Within optB88-vdW//rev-vdW-DF2, the dissociation of adsorbed NH into adsorbed H and N on Rh(111) with 13.9 preadsorbed F atoms per nm² (slab cell with a surface area of 1.01 nm²) (remark: not checked against measurements; an adsorbed atom has sunk below the surface) is found to have a reaction energy (each species adsorbed separately) of 1.33 eV.
the splitting of surface-bound AlH2(Me-amd) into AlH2 and Me-amd adsorbates on the (0001) face of ruthenium (Me-amd: N,N'-dimethylacetamidinate) was studied in optB88-vdW//rev-vdW-DF2 (remark: this method puts whole depositions too far uphill), where its reaction energy (each species adsorbed separately) equals 0.37 eV.
Within HSE06-D3(BJ)//r2SCAN+rVV10, the etch step (*Si)2(*SiH)SiH + F(g) → (*Si)2(*SiH)Si• + HF(g) (F• taking H) on dimer-reconstructed Si(100)-(2×1) surface with each dimer atom capped by one H (1.18 nm² slab cell) (remark: not checked against measurements) is found to have a reaction energy (from the separated reactants to the separated products) of -2.50 eV, a reaction energy (from the separated reactants to the adsorbed products, before desorption) of -2.65 eV and a desorption energy of the gaseous product of 0.15 eV.
Within optB88-vdW//r2SCAN+rVV10, the reaction [C2H5O]* + HfCl4 → Cl* + [C2H5O]HfCl3 at a full inhibitor layer of ethanol (bound by EtOH + OH* → C2H5O* + H2O; 5.9 per nm²), less one molecule per cell, on amorphous HfO2 with 6.7 OH per nm² (1.19 nm² cell) (remark: not checked against measurements; in the adsorbed product the ligand only bridges to the surface; one patch of a glass that a learned potential made) is found to have a reaction energy (from the separated reactants to the adsorbed products) of -1.52 eV.
Within optB88-vdW//rev-vdW-DF2, TiCpCl3 dechlorination (TiCpCl3* + Al(CH3)2Cl* → TiCpCl2* + Al(CH3)2Cl2*) on the Al termination of γ-TiAl(110) (remark: this method puts whole depositions too far uphill) is found to have a reaction energy (each species adsorbed separately) of -0.85 eV.
Within r2SCAN+rVV10//rev-vdW-DF2, the reaction Rh(CH3C(O)CHC(CH2)O)(acac)2* → Rh(acac)2* + CH3C(O)CHC(CH2)O* on Si-terminated MnP-type RhSi(011) (axes b < a < c) (acac: acetylacetonate) (remark: this method puts whole depositions too far uphill) is found to have a reaction energy (each species adsorbed separately) of -1.50 eV.
the NO(a) → N(a) + O(a) dissociation step on the Mo(110) facet was studied in rev-vdW-DF2 (remark: not checked against measurements), where its reaction energy (each species adsorbed separately) equals -3.16 eV.
the reaction Ti(NH2)(Cp)* → Ti(NH2)* + (Cp)* on N/Ti-terminated TiN(100) was studied in r2SCAN+rVV10//rev-vdW-DF2 (remark: this method puts whole depositions too far uphill), where its reaction energy (each species adsorbed separately) equals 1.98 eV.
The reaction Si-CH3 + H2 → Si-H + CH4 of one molecule with one Si-CH3 bond in organosilicate glass (SiCOH) with CH3/Si = 1 (Si22C22O33H66 model) (one representative site, d(Si–C) = 1.85 Å, attacked Si bound to 3 O + 1 C, leaving C to 3 H + 1 Si, ∠Si–C–X = 110°, 111°, 112°) was studied in rev-vdW-DF2 on r2SCAN+rVV10 geometries (remark: the same calculation in r2SCAN+rVV10 missed its lab check on reaction energies; the glass is a bond-switching model), where its reaction energy (from the free gas and the empty glass, with the by-product removed to the gas, negative if favourable) equals -0.04 eV.
the reaction Ni(Me-amd)2* + H* → Ni(Me-amd)* + HMe-amd* on Ni-terminated δ-Ni2Si(100) (axes b < a < c) (HMe-amd: N,N'-dimethylacetamidine, Me-amd: N,N'-dimethylacetamidinate) was studied in optB88-vdW//rev-vdW-DF2 (remark: this method puts whole depositions too far uphill), where its reaction energy (each species adsorbed separately) equals -0.36 eV.
Within rev-vdW-DF2, *CH3OH → *CH2OH + *H on the Al/Co-terminated CoAl(110) facet (remark: not checked against measurements) is found to have a reaction energy (each species adsorbed separately) of -0.47 eV.
The reaction GeCl4 → GeCl3* + Cl* on amorphous Al2O3 with 7.2 OH per 100 Å² of surface (in-plane cell area 1.11 nm²) was studied in r2SCAN+rVV10 (remark: not checked against measurements; a product has no bond to the surface, and might desorb; one patch of a glass that a learned potential made; the slab has a lower form), where its reaction energy (from the separated reactants to the adsorbed products) equals -1.12 eV.
the elementary step CH3CH2CH2CH* + * → CH3CH2CH2C* + H* on Ni(111) was studied in RPBE//rev-vdW-DF2 (remark: not checked against measurements), where its reaction energy (each species adsorbed separately) equals -0.55 eV.
Within r2SCAN+rVV10, the reaction BH3(g) → BH2* + H* (dissociative adsorption) at the two atoms of one dimer (bare Si and bare Si) on clean Ge(001)-2×1, with its top layer of Si (2.56 nm² cell) (remark: not checked against measurements) is found to have a reaction energy (from the separated reactants to the product) of -2.18 eV.
Within RPBE//rev-vdW-DF2, the reaction Co(tmeda)Cl* → CoCl* + tmeda* on Co/Si-terminated CoSi(100) precovered with 15.4 Si per nm² (1.56 nm² cell, tmeda: tetramethylethylenediamine) (remark: this method puts whole depositions too far uphill; the surface itself rearranges; an adsorbed state may be short-lived; the layer rearranges into a higher form than its reference, and a lower one may exist; the layer is metastable) is found to have a reaction energy (each species adsorbed separately) of 0.18 eV.
Within r2SCAN on r2SCAN+rVV10 geometries, the reaction Si-C + NH3 → Si-NH2 + H-C of one molecule with one Si-C bond in amorphous SiC:H with a hydrogen content of 42 at.% (simulation cell Si40C44H60) (attack at Si in 4-fold C coordination, breaking a typical 1.9 Å bond to C, which has 2 H and 2 Si nearest neighbors and bond angles of 106°, 108° and 109° with that bond) (remark: the same calculation in r2SCAN+rVV10 missed its lab check on reaction energies; the glass is a bond-switching model) is found to have a reaction energy (from the free gas and the empty glass, negative if favourable) of 1.99 eV.
the SiH4* + F* → SiH3* + HF* step on the (110) surface of W was studied in rev-vdW-DF2 (remark: not checked against measurements), where its reaction energy (each species adsorbed separately) equals 1.26 eV.
Within rev-vdW-DF2, the reaction Ni(EtCp)2* → Ni(cyclo[C(CHCH3)CHCHCHCH])(EtCp)* + H* on Si-terminated NiSi2(111) (remark: this method puts whole depositions too far uphill) is found to have a reaction energy (each species adsorbed separately) of -0.32 eV.
Within rev-vdW-DF2//r2SCAN+rVV10, the reaction HfCl4 → HfCl3* + Cl* at a full inhibitor layer of aniline (bound by aniline → C6H6N* + H*; 4.5 per nm²) on clean (001) surface of C54-type TiSi2 (in-plane cell area 1.57 nm²) (remark: not checked against measurements; the inhibitors move aside, over an unknown barrier; the slab has a lower form) is found to have a reaction energy (from the separated reactants to the adsorbed products) of 1.52 eV.
The reaction N-SiH3* + NH2 → N-SiH2* + NH3 (hydrogen abstraction by a radical; following N-H* + SiH3(NiPr2) → N-SiH3* + HNiPr2; the grafted Si is bonded to one NH of the surface) on β-Si3N4(0001) (NH2: 6.0/nm², NH: 6.0/nm²) (A_cell = 1.50 nm²) was studied in HSE06-D3(BJ)//r2SCAN+rVV10 (remark: not checked against measurements), where its reaction energy (from the separated reactants to the separated products) equals -0.96 eV, its reaction energy (from the separated reactants to the adsorbed products, before desorption) equals -1.16 eV and its desorption energy of the gaseous product equals 0.20 eV.
Within rev-vdW-DF2//r2SCAN+rVV10, the reaction MoO2Cl2 → MoO2Cl* + Cl* on wurtzite-type CoO(0001) surface with a bridging OH coverage of 5.7 nm⁻² (model of the native oxide of Co) (in-plane cell area 1.40 nm²) (remark: not checked against measurements; other bonds change too; this method nearly closes the oxide's gap) is found to have a reaction energy (from the separated reactants to the adsorbed products) of -2.73 eV.
the reaction of adsorbed NH2 with adsorbed O to produce adsorbed NH and OH on the Mo/N-terminated (001) surface of β-Mo2N was studied in optB88-vdW//rev-vdW-DF2 (remark: not checked against measurements), where its reaction energy (each species adsorbed separately) equals 0.12 eV.
the reaction Al(N(CH3)2)Cl2* → AlCl2* + N(CH3)2* on Al-terminated θ-CuAl2(001) was studied in RPBE//rev-vdW-DF2 (remark: this method puts whole depositions too far uphill), where its reaction energy (each species adsorbed separately) equals 0.40 eV.
Within PBE0-D3(BJ) on r2SCAN+rVV10 geometries, the reaction Ga-O + HF → Ga-F + H-O of one molecule with one Ga-O bond in InGaZnO4 in non-crystalline form (avg. over 3 typical bond sites) (remark: the same calculation in r2SCAN+rVV10 missed its lab check on reaction energies; a learned potential made the glass; the search is unsure in glasses with a metal; many such bonds gave no path; at some sites the attacked bond doesn't fully break; at some sites it includes a lasting rearrangement of the glass) is found to have a reaction energy (from the free gas and the empty glass, negative if favourable) of -0.21 eV.
scission of a ring bond in cyclo[CCCH2CHCCCHCH2]*, yielding CCHCH2CCCH2CHC*, on Ir(211) was studied in rev-vdW-DF2 (remark: not checked against measurements), where its reaction energy (each species adsorbed separately) equals -0.18 eV.
The reaction O-H* + HfCp2Cl2 → O-Hf(C5H5)Cl2* + CpH (HfCp2Cl2 = dichlorobis(cyclopentadienyl)hafnium) on amorphous MoO3 with an OH density of 4.1 nm⁻², as a model of native Mo oxide (in-plane cell area 1.46 nm²) was studied in optB88-vdW//r2SCAN+rVV10 (remark: not checked against measurements; includes a surface proton's move; one patch of a glass that a learned potential made), where its reaction energy (from the separated reactants to the separated products) equals -0.81 eV.
Within r2SCAN+rVV10, the reaction P-O + H2O → P-OH + H-O of one molecule with one P-O bond in BPSG dielectric containing three boron and two phosphorus atoms per 14 silicon atoms (represented by Si28B6P4O75) (attack on P with 4 O ligands, at one bond of length 1.57 Å selected for a low TS, leaving O attached to 1 P and 1 Si at 128° relative to the bond) (remark: this method missed its lab check on reaction energies; the glass is a bond-switching model) is found to have a reaction energy (from the free gas and the empty glass, negative if favourable) of -0.31 eV.
Within optB88-vdW//rev-vdW-DF2, the reaction Ru(Me-amd)(CO)2* → Ru(CO)2* + Me-amd* on Ru/Si-terminated CsCl-type RuSi(110) (Me-amd: N,N'-dimethylacetamidinate) (remark: this method puts whole depositions too far uphill) is found to have a reaction energy (each species adsorbed separately) of 0.18 eV.
Within r2SCAN+rVV10//rev-vdW-DF2, Al(C2H5)3Cl* → Al(C2H5)2Cl* + C2H5* on Al/Ir-terminated IrAl(110) (remark: this method puts whole depositions too far uphill; a bond is so stretched that an adsorbate may be little more than its pieces) is found to have a reaction energy (each species adsorbed separately) of -0.82 eV.
The reaction P=O + HF → P(F)-OH of one molecule with one P=O bond in phosphosilicate glass with one P to eight Si (modelled as Si32P4O74) (at one 1.46 Å bond picked for a low transition state, with the attacked P bonded to 4 O, and the double bond's O to 1 P) was studied in PBE0-D3(BJ) on r2SCAN+rVV10 geometries (remark: the same calculation in r2SCAN+rVV10 missed its lab check on reaction energies; the glass is a bond-switching model), where its reaction energy (from the free gas and the empty glass, negative if favourable) equals -0.03 eV.
the reaction (Cp)* → cyclo[CCHCHCHCH]* + H* on Si-terminated TiSi(210) (axes b < c < a) was studied in r2SCAN+rVV10//rev-vdW-DF2 (remark: not checked against measurements), where its reaction energy (each species adsorbed separately) equals -0.07 eV.
Within r2SCAN on r2SCAN+rVV10 geometries, the reaction Si-C + HF → Si-F + H-C of one molecule with one Si-C bond in a-SiBCN containing 8 at.% H (Si28B24N54C8H10 cell) (scission of one 1.9 Å bond chosen for its low-lying transition state, with 3 N and 1 C around the attacked silicon and 2 B and 2 Si around the leaving carbon, whose other bonds lie 91°, 109° and 118° from it) (remark: the same calculation in r2SCAN+rVV10 missed its lab check on reaction energies; the glass is a bond-switching model; this glass's gap and easiest reactions may be those of defects; the molecule splits at another bond first; the attacked bond doesn't fully break) is found to have a reaction energy (from the free gas and the empty glass, negative if favourable) of 0.08 eV.